First-principles data

gaseous Al(MeCp), name: (methylcyclopentadienyl)aluminium; ωB97M-V//ωB97X-D3(BJ) (remark: not checked against measurements); vertical ionization energy: 7.89 eV; adiabatic ionization energy: 7.55 eV
interstitial H in amorphous Ga-Zn oxide (Ga:Zn = 1:2), 156-atom sample no. 2; r2SCAN + transition-state theory (remark: a learned potential made the glass; the activation energy is too high, to judge by measurements); activation energy of the defect's diffusivity (charge +1, 100 to 400 °C): 1.42 eV; log10 of the diffusivity's Arrhenius prefactor in cm²/s (charge +1, 100 to 400 °C): -2.2
gaseous SnMe2(CH2SiMe3), name: dimethyl(trimethylsilylmethyl)tin; ωB97M-V//ωB97X-D3(BJ) (remark: not checked against measurements); adiabatic ionization energy: 5.96 eV
hydroxylated m-HfO2(-111) (2.3 nm⁻² terminal OH, 2.3 nm⁻² bridging OH) with 3.1 nm⁻² adsorbed HCl, 1.31 nm² supercell; r2SCAN+rVV10 (remark: a rebuilt layer, which a real surface needn't reach); highest occupied level of the slab (relative to vacuum): -7.27 eV; lowest unoccupied level of the slab (relative to vacuum): -2.71 eV
NH3 binding to [Pd(NH3)(H2O)3]²⁺ in water (giving [Pd(NH3)2(H2O)2]²⁺ + H2O); DLPNO-CCSD(T)/CBS//B3LYP-D4 plus ωB97M-V/SMD solvation with no outer waters (remark: the same calculation in ωB97M-V/SMD missed its lab check; the method's mean absolute error on like measurements is 9.5 log units); log10 of the binding constant at 25 °C: 14.1
Mo(110) with one threefold-site O atom per two top-layer Mo atoms (2×1 periodicity), surface Mo atom (bonded to O and 10 Mo, and to Ru of the adsorbate; 1.1 Å below the adsorbate-free surface's top heavy atom; one of 2 alike) beside reacted (benzene)(1,3-cyclohexadiene)ruthenium (split into C6H8Ru (on Mo and O) and C6H6 (with no bond to the surface)), 0.89 nm⁻² coverage; RPBE ΔSCF on r2SCAN+rVV10 geometries (remark: its lab check passed, but had no case like this; other products may be lower); core-level Mo 3d5/2 binding energy (from the Fermi level, calibrated to one measured line): 228.05 eV; core-level Mo 3d5/2 binding-energy shift (relative to the substrate's own line): 0.15 eV
InGaZnO4 (amorphous, bare surface), C atom (bonded to 3 H and C; 0.5 Å above the adsorbate-free surface's top heavy atom; one of 3 alike) of intact adsorbed Si(OEt)4, 0.86 nm⁻² coverage; r2SCAN+rVV10 (remark: one small patch, and a learned potential made the glass; at best metastable, as a reacted form is lower); shortest bond length C-H: 1.09 Å; longest bond length C-H: 1.10 Å; bond length C-C: 1.51 Å
gas-phase oxidative addition of H2 to IrCl(CO)3 to form IrH2Cl(CO)3; ωB97X-D3(BJ); Hirshfeld charge on the Ir in the product: 0.06 e
the reaction Co(tmeda)Cl2* + Si* → Co(tmeda)Cl* + SiCl* on Co/Si-terminated CoSi(100), tmeda: tetramethylethylenediamine; rev-vdW-DF2 (remark: this method missed its lab check); activation barrier from the separately adsorbed reactants: 0.37 eV
gas-phase reaction GeF4(PMe3) → GeF4 + PMe3; a collision-limit estimate on CCSD(T)//PBE0-D3(BJ) (remark: not checked against measurements); log10 of an upper bound on the high-pressure rate constant in s⁻¹ (200 °C): 10.5; log10 of an upper bound on the high-pressure rate constant in s⁻¹ (300 °C): 11.8; log10 of an upper bound on the high-pressure rate constant in s⁻¹ (400 °C): 12.7
TiN(111), with a full layer of F in the places of the next N, surface F atom (bonded to 3 Ti; level with the surface's top heavy atom; one of 12 alike); r2SCAN+rVV10 (remark: an idealized termination); bond length F-Ti: 2.13 Å
rearranged form of amorphous Al2O3 with F, after replacing 5.4 O per nm² by 2 F each, removal of one surface atom as AlF3(g), 1.11 nm² cell; RPBE//r2SCAN+rVV10 (remark: not checked against measurements; a rebuilt layer, which a real surface needn't reach; an upper bound; one patch of a glass that a learned potential made); removal energy (at the easiest site found, with any ligands taken from the surface): 1.77 eV